First-principles data

With optPBE-vdW, we obtain for a Pb_Ga center (site 1 of 3) in Y2RhNi3Ga4 (space group C222, #21) (1 out of 12) (remark: doubtful: it includes the strain energy of another functional's geometry) a substitution energy of 1.3 eV. Calculations on a neutral Ti vacancy in HfTi2Si2 (space group P4/mbm) (30-atom cell, from the pure elements) with r2SCAN+SOC (remark: doubtful: it includes the strain energy of another functional's geometry) yield a formation energy of 3.7 eV. With MVS, we obtain for Sc6ReO12 (space group R-3) a largest spin moment on one atom of 0.759 μB. Calculations on BaCa2Br6 (space group P-31m, #162) with DFT-PBEsol yield a lowest optical phonon at the zone centre (negative if imaginary) of 19.58 cm⁻¹, a mean electronic relative permittivity of 3.163, a long-wavelength refractive index (mean over directions) of 1.779 and a birefringence (extraordinary less ordinary index) of -0.020. Calculations on Mo7CrN8 (space group P3m1) with DFT-PBEsol yield a formation energy of -0.6 eV/atom. With r2SCAN+D3(BJ), we obtain for Ga substituting for Zn (site 1 of 2) in Zn2In2S5 (space group R3m) (1 in 8) a substitution energy of 1.5 eV. Calculations on Sc2Fe3Al(10-10) (space group P6_3/mmc, #194) (t_film = 12.9 Å) with DFT-r2SCAN (remark: doubtful) yield a work function of 3.6 eV. With PBEsol+D3(BJ), we obtain for an In_Al center in Ca2AlGeP (space group P-1, #2) (1 out of 6) (remark: doubtful: it includes the strain energy of another functional's geometry) a substitution energy of 0.6 eV. Calculations on TeS2 (space group C2) with r2SCAN+D3(BJ)-ATM+SOC yield a calculated band gap of 1.3 eV. Calculations on AcHO2(010) (space group P2_1/m, #11) (t_film = 12.2 Å) with DFT (LDA) yield an ionization energy of 4.2 eV. Calculations on Mg4RhNi(100) (space group I422, #97) (t_film = 9.3 Å) with MACE-MPA-0 (machine-learned potential) yield a surface energy of 1.2 J/m2. With OFR2, we obtain for ordered HgS0.75Te0.125Se0.125 (space group Cm, #8) (remark: doubtful: it includes the strain energy of another functional's geometry) an energy of mixing from Hg4S3Te and Hg4S3Se in the Pm structure of 0.413 meV/atom. Calculations on RbLi2AcSb2 (space group C2/m, #12) with DFT-PBEsol yield a shear modulus (Hill average) of 19.63 GPa, a Young's modulus (Hill average) of 46.78 GPa, a Poisson's ratio (Hill average) of 0.191, a longitudinal speed of sound in a polycrystal of 3.181 km/s, a transverse speed of sound in a polycrystal of 1.966 km/s and an elastic Debye temperature of 205.4 K. Calculations on a (010) slab of Ta3Mo2Rh (~13 Å slab cut parallel to {110} of the cubic parent structure, with Mn occupying the outermost Mo sites) with DFT-HSE06 yield a density of states within about 0.2 eV of the Fermi level of 0.566 states/eV per atom. Calculations on a Sb_As center (next to 3 Hf and 3 Mn) in MnHfAs2 (space group P-3m1, #164) (1 out of 16) with DFT-r2SCAN yield a lattice constant a of 3.779 Å, a lattice constant c of 12.45 Å, a mean distance from the doped site to its 6 nearest neighbours of 2.804 Å and a change in volume per atom of 1.350 %. With DFT (LDA), we obtain for Pb3SnSe4(010) (space group C2/m, #12) (t_film = 8.6 Å) (remark: doubtful: it includes the strain energy of another functional's geometry) a surface energy of 0.4 J/m2. With DFT-r2SCAN, we obtain for Ag3Br5 (space group C2/m, #12) a calculated band gap of 0.0 eV. Calculations on a Ge_Sn center in Cu2HgSnSSe3 (space group Cm, #8) (1 out of 4) with DFT-HSE06 yield a calculated widest gap near the Fermi level of 0.534 eV and a calculated gap between filled and empty levels of 0.534 eV. Calculations on La3RhIn3Sn2 (space group P-62m, #189) with DFT-PBEsol yield an elastic constant C33 of 121.4 GPa, an elastic constant C44 of 58.60 GPa, a Poisson's ratio (Hill average) of 0.242, a longitudinal speed of sound in a polycrystal of 4.023 km/s, a transverse speed of sound in a polycrystal of 2.348 km/s and an elastic Debye temperature of 262.4 K. With DFT-HSE06, we obtain for a (001) film of Ba3Au2Ge4 (about 9 Å thick (on the ordered crystal's own axes), with La for the outermost Ba) a density of states within about 0.2 eV of the Fermi level of 0.577 states/eV per atom. Calculations on a neutral Ca vacancy in RbCaCl3 (space group R3c) (40-atom cell) with DD-PBE0 yield a calculated widest gap near the Fermi level of 6.410 eV, a net spin moment of the cell of 2 μB and a largest spin moment on one atom of 0.238 μB. With HISS, we obtain for Hf7NbRh2Zn2 (space group Cm, #8) (close dopant pair) a density of states within about 0.4 eV of the Fermi level of 0.449 states/eV per atom. With PET-OMat-S (machine-learned potential), we obtain for Cr substituting for Al in AlSb (space group F-43m) (1 in 16) a substitution energy of 1.8 eV. Calculations on a Ti_As center in Ag3AsO4 (space group P-43n, #218) (1 out of 4) with MS-PBEl yield a substitution energy of -3.8 eV. With DFT-HSE06, we obtain for Ag2CuSnTe4(100) (space group I-42m, #121) (t_film = 6.1 Å) a density of states within about 0.2 eV of the Fermi level of 0.443 states/eV per atom. Calculations on hexagonal ZrO(10-10) (t_film = 7.6 Å) with DFT-HSE06 (remark: doubtful: it includes the strain energy of another functional's geometry) yield a surface energy of 2.5 J/m2. With DFT-r2SCAN, we obtain for LaPd2Sb2(100) (space group P4/nmm, #129) (t_film = 7.0 Å) a mean distance to the nearest neighbour of 2.757 Å, a distance between the film's outermost nuclei of 5.361 Å and a shortest distance between two atoms of 2.549 Å. With DFT-PBEsol, we obtain for a Cu_Mo center in rocksaline MgMoN2 (1 out of 8) (remark: doubtful: the cell isn't fully relaxed) a net spin moment of the cell of 2.125 μB and a largest spin moment on one atom of 0.399 μB. With DFT-r2SCAN, we obtain for a Bi_Si center (site 2 of 3) in VSiC2 (space group P3m1, #156) (1 out of 12) a lattice constant a of 3.140 Å, a lattice constant c of 15.71 Å, a mean distance from the doped site to its 4 nearest neighbours of 2.311 Å and a change in volume per atom of 2.561 %. Calculations on K6Na6BiSb3 (space group Cm, #8) with PET-OMat-S (machine-learned potential) yield a formation energy of -0.4 eV/atom. With DFT-r2SCAN, we obtain for a (010) film of ZrRuIn (about 12 Å thick ({001} on the underlying tetragonal axes), with Zn for the outermost In) a density of states within about 0.2 eV of the Fermi level of 0.673 states/eV per atom. Calculations on a free-standing 2D crystal of PtPd2Te3Se3 with GAM (remark: doubtful) yield an ionization energy of 4.5 eV.